Calculated properties

tetragonal Pd2CuZn3 (P4/mmm) was studied in r2SCAN, where its quadrupole coupling size (Cu) equals 1.70 MHz and its highest NQR line (Cu) equals 0.851 MHz. hexagonal Zr5FePb3 (P63/mcm) was studied in r2SCAN, where its resistivity times mean free path along worst axis equals 44.2 ×10⁻¹⁶ Ω m² and its spin polarisation of current equals -11 %. Within r2SCAN+rVV10, KYPaS4 (Imma) is found to have a hole mass (along b) of 11 m_e. Within r2SCAN, orthorhombic CaY2Ag3In3 (Amm2) is found to have a reflectance (450 nm) of 50 %, a reflectance (550 nm) of 52 %, a reflectance (633 nm) of 59 % and a reflectance (650 nm) of 60 %. tetragonal Mg5IrAg (P4/mmm) was studied in r2SCAN, where its states at the Fermi level per eV per atom of its element (Ir 5d) equals 0.36 and its states at the Fermi level per eV per atom of its element (Ag 4d) equals 0.022. Within r2SCAN, cubic Laves phase PuIr2 is found to have an electrons per atom (filled shells, Pu 6d) of 2.5, a band centre from the Fermi level (filled shells, Pu 6d) of -3.34 eV, an electrons per atom (filled shells, Pu 5f) of 5.3, a band centre from the Fermi level (filled shells, Pu 5f) of -1.33 eV, an electrons per atom (filled shells, Ir 5d) of 7.8 and a band centre from the Fermi level (filled shells, Ir 5d) of -3.08 eV. Within r2SCAN, hexagonal LaCuGe (P63/mmc) is found to have a states at the Fermi level per eV per atom of its element (La 5d) of 0.36, a states at the Fermi level per eV per atom of its element (La 4f) of 0.019, a states at the Fermi level per eV per atom of its element (Cu 3d) of 0.040, a states at the Fermi level per eV per atom of its element (Ge 4s) of 0.002 and a states at the Fermi level per eV per atom of its element (Ge 4p) of 0.087. monoclinic InSe2 (C2/m) was studied in r2SCAN+rVV10 shifted to the HSE06 gap, where its refractive index at long wavelengths equals 3.06, its electronic permittivity equals 9.37, its refractive index at 589 nm equals 3.65, its birefringence at long wavelengths equals 0.463, its birefringence at 589 nm equals 0.407 and its onset of direct absorption at 1 per μm equals 1.68 eV.